First-principles data

Ni(CH2CHCH2)2 adsorbed on Al/Ni-terminated NiAl(110) precovered with 22.4 Ni per nm², 0.94 nm² cell
functional: rev-vdW-DF2
remark: this method missed its lab check on clean surfaces; the surface itself rearranges; the layer rearranges into a higher form than its reference, and a lower one may exist; an adsorbed state may be short-lived; it binds differently on the clean surface
change in E_ads with respect to the pristine surface (positive = less strongly bound): -2.40 eV

gas-phase reaction Nb(CH3O)2Cl3 + CH3OH → Nb(CH3O)3Cl2 + HCl
functional: transition-state theory with Eckart tunneling on PBE0-D3(BJ)//ωB97X-D3(BJ)
remark: the same calculation in ωB97M-V missed its lab check on rates
decadic logarithm of the reaction rate constant in cm³ per molecule per second at 100 °C in the high-pressure limit: -14.9
decadic logarithm of the reaction rate constant in cm³ per molecule per second at 200 °C in the high-pressure limit: -14.8
decadic logarithm of the reaction rate constant in cm³ per molecule per second at 300 °C in the high-pressure limit: -14.7
decadic logarithm of the reaction rate constant in cm³ per molecule per second at 400 °C in the high-pressure limit: -14.6

hexagonal La2O3(0001) hydroxylated to 10.0 OH groups/nm², surface O atom (bonded to 2 La, and to Si of the adsorbate; 0.1 Å above the adsorbate-free surface's top heavy atom) beside reacted SiHCl3 (split into Cl2HSi (on O) and Cl (on La)), coverage 0.83 × 10¹⁴ cm⁻²
functional: PBEsol ΔSCF on r2SCAN+rVV10 geometries
remark: its lab check passed, but had no case like this; one of several forms of this termination; the surface is metastable, as it has a lower form; the substrate's O line converged slowly; other products may be lower; a little less sure, as it converged slowly
XPS chemical shift of O 1s from the substrate component: 2.23 eV

AbA–CaC–BcB–CaC–AbA–BcB-stacked 6-layer MoS2, stacking written from the bottom layer up, anion sites capitalized
functional: rev-vdW-DF2 with spin-orbit coupling
remark: not checked against measurements
vacuum-aligned VBM at Γ (upper-side vacuum): -5.615 eV
layer-resolved VBM weight (layer 1, numbered bottom to top): 1 %
layer-resolved VBM weight (layer 2, numbered bottom to top): 4 %
layer-resolved VBM weight (layer 3, numbered bottom to top): 10 %
layer-resolved VBM weight (layer 4, numbered bottom to top): 27 %
layer-resolved VBM weight (layer 5, numbered bottom to top): 42 %

gas-phase protolysis SiH(N(CH3)2)3 + CH3OH → Si(N(CH3)2)3(OCH3) + H2
functional: ωB97X-D3(BJ)
entropy change of the reaction at 298 K and 1 bar: -49.2 J/(mol K)
vibrational zero-point term in ΔrH: -16.2 kJ mol⁻¹

gaseous MoCp, name: (cyclopentadienyl)molybdenum
functional: binary-encounter-Bethe (BEB) theory on Hartree-Fock orbitals with an ωB97M-V threshold
remark: not checked against measurements
electron-impact ionisation rate coefficient for Maxwellian electrons at kT = 2 eV: 2.2e-15 m³/s

F2 on the fully Si–Cl terminated Si(111) surface, coverage 0.87 per nm², reacted: split into 2 × F (on Si), 1 F-F bond opened
functional: rev-vdW-DF2//r2SCAN+rVV10
remark: not checked against measurements; other products may be lower
E_ads for reactive adsorption from the gas phase (negative if exothermic): -5.89 eV

O2 as a molecular interstitial in an amorphous oxide with cation composition Ga:Zn = 2:1, at a void-edge site hosting molecular O2 (S = 1) at q = 0, neither O coordinated to a metal
functional: HSE06
remark: a learned potential made the glass; not checked against measurements, and a related check on crystals missed; one site in one model
effective correlation energy U: -0.51 eV